Computed values

Sr2Pd2In (C2/c) was studied in r2SCAN+rVV10, from the elastic constants, where its longitudinal elastic wave velocity of the polycrystalline aggregate equals 3.70 km s⁻¹, its polycrystalline transverse sound velocity equals 1.94 km s⁻¹ and its Debye temperature (T_D) derived from the elastic tensor equals 219 K.
Sr16Co7InNb8O48 (Fm-3m) was studied in r2SCAN+U, from the elastic constants, where its longitudinal elastic wave velocity of the polycrystalline aggregate equals 7.46 km s⁻¹, its polycrystalline transverse sound velocity equals 4.33 km s⁻¹ and its Debye temperature (T_D) derived from the elastic tensor equals 624 K.
cubic In8BiAs7 (F-43m) was studied in r2SCAN+rVV10, from the elastic constants, where its longitudinal elastic wave velocity of the polycrystalline aggregate equals 3.93 km s⁻¹, its polycrystalline transverse sound velocity equals 2.11 km s⁻¹ and its Debye temperature (T_D) derived from the elastic tensor equals 225 K.
triclinic La8YSc7O24 (P-1) was studied in r2SCAN, from the elastic constants, where its longitudinal elastic wave velocity of the polycrystalline aggregate equals 6.85 km s⁻¹, its polycrystalline transverse sound velocity equals 3.75 km s⁻¹ and its Debye temperature (T_D) derived from the elastic tensor equals 522 K.
orthorhombic FeTi2O5 (Cmcm) was studied in r2SCAN+U, from the elastic constants, where its longitudinal elastic wave velocity of the polycrystalline aggregate equals 8.12 km s⁻¹, its polycrystalline transverse sound velocity equals 3.99 km s⁻¹ and its Debye temperature (T_D) derived from the elastic tensor equals 587 K.
Within r2SCAN, from the elastic constants, tetragonal ordered AlAs0.5P0.5 (P-4m2) is found to have a longitudinal elastic wave velocity of the polycrystalline aggregate of 6.94 km s⁻¹, a polycrystalline transverse sound velocity of 3.97 km s⁻¹ and a Debye temperature (T_D) derived from the elastic tensor of 467 K.
Within r2SCAN, from the elastic constants, orthorhombic Y2Te3 (Fddd) is found to have a longitudinal elastic wave velocity of the polycrystalline aggregate of 3.45 km s⁻¹, a polycrystalline transverse sound velocity of 2.05 km s⁻¹ and a Debye temperature (T_D) derived from the elastic tensor of 205 K.